Simulation summary

VTa3NbC5 (space group R3m), Mo substituting for Ta (site 3 of 3), 16.7% Mo; r2SCAN+SOC; near-Fermi-level density of states (DOS, window half-width ≈ 0.4 eV) 0.396 states/eV per atom
orthorhombic Y5Ni2Sn (space group Fmmm); TM; near-Fermi-level density of states (DOS, window half-width ≈ 0.4 eV) 1.081 states/eV per atom
Rh3Sn7 (space group Im-3m), neutral Rh vacancy, 40-atom cell; HSE06; near-Fermi-level density of states (DOS, window half-width ≈ 0.4 eV) 0.344 states/eV per atom
triclinic Pd8InAl2 (space group P-1), neutral V_Al, cell size N_atoms = 33; HISS; near-Fermi-level density of states (DOS, window half-width ≈ 0.4 eV) 0.257 states/eV per atom
Sc3In2Al (space group P4/mmm), neutral Sc-on-In antisite, 24-atom cell; TM; near-Fermi-level density of states (DOS, window half-width ≈ 0.4 eV) 0.863 states/eV per atom
rhombohedral Ti8C5 (space group R-3m); MS-PBEl; near-Fermi-level density of states (DOS, window half-width ≈ 0.4 eV) 0.476 states/eV per atom
In6Se3S2 (space group C2/m); PBEsol; near-Fermi-level density of states (DOS, window half-width ≈ 0.4 eV) 0.253 states/eV per atom
hexagonal SrMgAl4 (space group P6/mmm); r2SCAN; near-Fermi-level density of states (DOS, window half-width ≈ 0.4 eV) 0.454 states/eV per atom
Mg3TiTa3N8 (space group R-3m), neutral Mg interstitial, 30-atom cell; LDA; near-Fermi-level density of states (DOS, window half-width ≈ 0.4 eV) 0.253 states/eV per atom
orthorhombic divanadium phosphide (space group Pnma), Hf_V (13-fold site), 1 out of 16; rMS-RPBEl; near-Fermi-level density of states (DOS, window half-width ≈ 0.4 eV) 0.721 states/eV per atom
A15 V3Ir, W_Ir, 1 out of 8; r2SCAN+SOC; near-Fermi-level density of states (DOS, window half-width ≈ 0.4 eV) 0.706 states/eV per atom
rutile VO2 (space group P42/mnm), Ir substituting for V, 1 in 8; PBEsol; near-Fermi-level density of states (DOS, window half-width ≈ 0.4 eV) 0.495 states/eV per atom; spin polarization ratio near the Fermi energy 63.04 %; total spin magnetic moment of the cell 5.631 μ_B; max. atomic spin moment m_s 0.793 μ_B